| formula | symmetry | method | phonon energy ħω below which 50% of the resistivity ρ(77 K) arises [meV] |
|---|---|---|---|
| SrRhGe3 | I4mm | DFT-r2SCAN | 13 |
| SmPtAl | Pnma, No. 62 | DFT-r2SCAN | 9.4 |
| orthorhombic Ni2Ge | - | DFT-r2SCAN | 12 |
| CuSi | Immm | DFT-r2SCAN | 14 |